Calculated properties

- the reaction Mo(CH3NCH2)* → Mo* + CH3NCH2* on Mo/Si-terminated tetragonal MoSi2(110): harmonic transition-state theory on RPBE//rev-vdW-DF2 (remark: the saddle has no imaginary mode on a rigid slab) log10 of the forward rate constant in s⁻¹ (200 °C) 3.3, log10 of the forward rate constant in s⁻¹ (300 °C) 4.8, log10 of the forward rate constant in s⁻¹ (400 °C) 5.9, log10 of the backward rate constant in s⁻¹ (300 °C, per site at unit coverages) 6.8
- a single Sn adatom on bare RuAl(110): r2SCAN+rVV10 (remark: this method missed its lab check on metal adatoms; the slab's magnetism may be an artefact) adsorption energy from the free atom (negative if bound) -4.647 eV
- non-crystalline In–Ga–Zn oxide with [In]:[Ga]:[Zn] = 2:1:3, In atom (bonded to 5 O; to 4 O without the defect; 2.52 Å from the defect) at interstitial H (charge -1; as a hydroxyl; nearest metals In at 2.5 Å, In at 2.5 Å, Zn at 2.9 Å, In at 2.9 Å and Zn at 3.0 Å): HSE06 on r2SCAN geometries (remark: such values missed their lab check, which had only other elements; a learned potential made the glass; metals trap two of the electrons, and in HSE06 such forms are almost never as stable as charge +1; includes a lasting rearrangement of the glass) quadrupole coupling C_Q of ¹¹⁵In -146 MHz
- the reaction CH3* → CH2* + H* on Co/Si-terminated CoSi(100) precovered with 6.8 CH3 per nm², 1.17 nm² cell: r2SCAN+rVV10//rev-vdW-DF2 (remark: the same calculation in rev-vdW-DF2 missed its lab check on clean surfaces' barriers; the slab's lower magnetic state isn't used) energy of the transition state less that on the clean surface, both relative to the gas 0.81 eV
- AlOs (Pm-3m), Ta at the Os position (Ta_Os), chemical potentials bounded by the elemental phases or spontaneous vacancy formation, competing compounds not considered: RPBE on r2SCAN geometries (remark: not checked against measurements) solution energy (Os-rich, Ta from bulk Ta) 0.36 eV, solution energy (Al-rich, Ta from bulk Ta) -0.37 eV
- α-molybdenum trioxide (Pnma), Au at the Mo position (Au_Mo): DD-RSH-CAM (remark: spin-orbit coupling matters here, and is left out; less sure for a partly filled d or f shell; an unsure finite-size correction; the carriers may be the host's own; a charge may not be stable) transition level above valence band (-4/-5) 4.15 eV, transition level below conduction band (-4/-5) 0.51 eV
- bare AlN(10-10), surface Al atom (bonded to 3 N, and to F of the adsorbate; 0.1 Å below the adsorbate-free surface's top heavy atom) beside intact adsorbed hexafluorobutadiene, coverage 1.08 per nm²: HSE06 ΔSCF on r2SCAN+rVV10 geometries (remark: its lab check passed, but had no case like this; its calibration, in a metal, may not carry over; at best metastable, as a reacted form is lower) core-level Al 2p3/2 binding energy (from the vacuum level of the adsorbate-free surface, calibrated to one measured line) 78.21 eV
- prereaction complex for gas-phase formation of Ti(CH₃O)₂F₂ and HF from Ti(CH₃O)F₃ and CH₃OH by protonolysis, singlet spin state: ωB97X-D3(BJ) entropy at 298 K and 1 bar relative to the separated reactants -155.0 J/(mol K), total Hirshfeld charge on the first reactant's atoms -0.22 e
- Cl diffusion along the coincidence interface of Mo(110) with N-terminated WC-type TaN(0001), 15:14 lattice match, 0.4° rotation, strains of 1.4% and -0.7% in TaN: r²SCAN (remark: this method missed its lab check; an idealized interface) activation energy including any defect formation (along [-111]) 3.88 eV, activation energy including any defect formation (along [1-12]) 2.83 eV, activation energy in the easiest direction minus the bulk's -0.23 eV, activation energy in the easiest direction minus the bulk's, plus the segregation energy -1.75 eV
- Al replacing Hf near the interface of an amorphous HfO₂ layer on amorphous Al₂O₃, 2.2 Å from interface 2 in a-HfO₂, coordinated by 6 O: HSE (remark: one site in one model; shallow levels aren't counted) stable charge with the Fermi level at the VBM of amorphous HfO2 1 e, stable charge with the Fermi level at the CBM of amorphous HfO2 -1 e
- α-Al₂O₃(0001) (hydroxylated, bridging OH: 15.3 nm⁻²), band of the antisymmetric Mo-O stretch of O bonded to two Al and Mo (mixed with the skeletal bend at Al bonded to six O; one mode per cell) at the reacting site before the step O-H* + (O)2MoF4* → (O)3MoF3* + HF (earlier: MoF6 binds at O-H and loses F as HF, then the grafted group loses F as HF to another O-H), 1.4 nm² supercell: GGA-PBEsol (remark: not checked against measurements; less sure, as it couples to atoms that were held) infrared intensity (per cell, field normal to the surface) 23 km/mol
- thermal ALD of HfN on Hf/N-terminated HfN(100) from Hf(N(CH3)2)3Cp, then H2, then NH3, doses: 10 Pa for 2 s then 100 Pa for 10 s then 100 Pa for 10 s, with 5 s purges: a mean-field microkinetic model on r2SCAN+rVV10//rev-vdW-DF2 (worse than guessing on published processes) (remark: this model missed its lab check; the model lacks some of a nitride's states, so a lack of growth may be false; growth from the precursor alone may be false; the model has no sink for the precursor's carbon, so any that stays limits growth; saturation is unsure, as dense layers rebuild the surface; no growth of HfN; that may be false, as this functional puts deposition too far uphill) net Hf growth per cycle (100 °C) 0.00 atoms/nm², net N growth per cycle (100 °C) 0.00 atoms/nm², net Hf growth per cycle (200 °C) 0.00 atoms/nm², net N growth per cycle (200 °C) 0.00 atoms/nm², net Hf growth per cycle (400 °C) 0.12 atoms/nm², net N growth per cycle (400 °C) 0.17 atoms/nm²
- an O vacancy in amorphous In-Ga-Zn oxide (In:Ga:Zn = 3:2:1), mean over 4 sites with 2 In + 2 Ga around the O site: HSE (remark: a learned potential made the glass; not checked against measurements; the RPA puts such levels lower in energy; some of its traps are shallow in r2SCAN, and may ionise in a larger cell; at some sites another trap is over 1 eV lower) transition level below conduction band (+2/0) -0.34 eV
- gaseous LuCl2, name: lutetium dichloride: binary-encounter-Bethe (BEB) theory on G0W0 levels//ωB97X-D3(BJ) (remark: not checked against measurements) total electron-impact ionization cross section at 50 eV 11.1 Å², total electron-impact ionization cross section at 70 eV 11.6 Å², total electron-impact ionization cross section at 100 eV 11.2 Å², total electron-impact ionization cross section at 200 eV 9.00 Å², total electron-impact ionization cross section at 500 eV 5.65 Å², total electron-impact ionization cross section at 1000 eV 3.67 Å²
- amorphous SiOₓ (x = 1.75) containing one interstitial Ga atom, mean of per-cell minimum-energy sites: r²SCAN (remark: not checked against measurements; the glass is a bond-switching model; a charge between them is left out, as it didn't stay on the guest; inside a band) transition level above valence band (+3/+1) -0.13 eV
- wet-etch step in which H₃PO₄ in water breaks the Si-O bond of the SiO₂ cluster model Si(OH)₂F-OSi(OH)₃, 4 additional explicit water molecules, 1 M etchant, associative mechanism: LC-ωPBE-D3(BJ)/SMD//B3LYP-D4 (remark: this method missed its lab check) Gibbs energy of the reactant complex relative to the separated reactants (25 °C) 13.1 kJ/mol, Gibbs energy of the first transition state relative to the separated reactants (Si-O forms and H transfer, 25 °C) 31.9 kJ/mol, Gibbs energy of the first intermediate relative to the separated reactants (adduct, 25 °C) 21.1 kJ/mol, Gibbs energy of the second transition state relative to the separated reactants (H transfer, 25 °C) 55.4 kJ/mol, Gibbs energy of the second intermediate relative to the separated reactants (adduct, 25 °C) 57.3 kJ/mol, Gibbs energy of the third transition state relative to the separated reactants (Si-O breaks, 25 °C) 58.9 kJ/mol
- the reaction SiHCH2CHCH2* → CH2CHCH2* + SiH* on Ni/Si-terminated NiSi(010) (axes b < a < c): optB88-vdW//rev-vdW-DF2 (remark: the same calculation in rev-vdW-DF2 missed its lab check) activation barrier from the adsorbed reactant 1.01 eV
- single aluminum atom on the (100) face of platinum: transition-state theory on RPBE with r2SCAN+rVV10's prefactor (remark: the same calculation in r2SCAN+rVV10 missed its lab check on barriers; the prefactor is assumed, and may be tenfold off) rate per path of exchange with a surface atom (25 °C) 4.9e+06 s⁻¹, rate per path of exchange with a surface atom (100 °C) 8.7e+07 s⁻¹, rate per path of exchange with a surface atom (250 °C) 2.3e+09 s⁻¹, rate per path of exchange with a surface atom (400 °C) 1.5e+10 s⁻¹
- Si at the Σ3 (111)[1-10] symmetric tilt grain boundary in bcc W, interstitial, 1.44 solute atoms per nm²: LAK + Landauer transport (remark: the same calculation in r2SCAN missed its lab check on pure metals' clean boundaries; the functionals differ widely on the added resistance; may not be converged) specific resistance added to the clean boundary's -0.040 fΩ m², specific resistance 1.63 fΩ m², mean electron reflection probability 54.6 %, Landauer conductance per area 0.3346 ×10¹⁵ S/m²
- AlN:Zn,Si (16.7 and 16.7 cat%, respectively), layered hexagonal structure with the layers fixed flat, on a wurtzite-phase (0001) template at +1% epitaxial strain, single quasirandom Al₃₂Zn₈Si₈N₄₈ supercell: LDA (remark: not checked against measurements) lattice constant a 3.110 Å, lattice constant c 4.438 Å
- non-crystalline In–Ga–Zn oxide with [In]:[Ga]:[Zn] = 3:1:1, O atom (bonded to 1 In and 2 Ga; 3.98 Å from the defect) at interstitial H (charge -1; as H on metal; nearest metals In at 1.7 Å, Ga at 2.4 Å, Ga at 2.9 Å, In at 2.9 Å and In at 3.2 Å): HSE06 on r2SCAN geometries (remark: such values missed their lab check; a learned potential made the glass; usually not the lowest form at this charge) quadrupole coupling C_Q of ¹⁷O 5.44 MHz
- wurtzite-structure GaN with 33.3% of its cation sites occupied by Lu, film orientation (0001), -1% biaxial strain, Ga₃₂Lu₁₆N₄₈ simulation cell, one quasi-random structure: r2SCAN+rVV10 mean bond length of Ga 1.961 Å
- reaction TiCpCl3* → Ti(cyclo[CCHCHCHCH])Cl3* + H* on Al-terminated γ-TiAl(110) precovered with 6.6 H per nm², 1.37 nm² surface supercell: harmonic transition-state theory on rev-vdW-DF2 (remark: this method missed its lab check on clean surfaces' barriers; the layer has a lower arrangement that the search missed; counts from the reactant's rearranged layer; the top may be too high, as its layer is in a higher form than the reactant's; may be too fast, as any rise to the separated fragments isn't counted) log10 of the reaction probability per collision from the gas (300 °C, if the layer doesn't block it) -0.5
- amorphous oxide of Ga and Zn in the atomic ratio 5:1, O atom (of a hydroxyl; neighbours Ga at 1.85 Å (which has 4 O), Zn at 2.01 Å (5 O); H at 0.966 Å; 0.97 Å from the defect) at interstitial H (charge +1; as a hydroxyl; nearest metals Ga at 2.5 Å, Zn at 2.6 Å, Ga at 2.8 Å, Ga at 3.4 Å and Zn at 3.5 Å), broadening = 1 eV, energy calibrated to expt. ZnO peak: r2SCAN with a full core hole (remark: such values missed their lab check; a learned potential made the glass; includes a lasting rearrangement of the glass) onset of the O K-edge absorption (where the cross-section reaches 0.25 Mb) 533.83 eV, centroid of the O K-edge absorption (over 528 to 548 eV) 539.64 eV, peak energy of the O K-edge absorption (1st of 4 peaks) 535.4 eV, peak energy of the O K-edge absorption (2nd of 4 peaks) 537.5 eV, peak energy of the O K-edge absorption (3rd of 4 peaks) 543.0 eV, peak energy of the O K-edge absorption (4th of 4 peaks) 547.2 eV